* B interstitial in a TiN(001)/amorphous HfO2/TiN(001) stack containing 5.2 additional O per nm², N = 8.6×10¹³ cm⁻², 2.4 Å from the electrode's outermost plane at interface 1: LAK (remark: one site in one model) defect-induced gain in Bader electrons of the electrode 1.21, net Bader charge of the B atom 2.45 e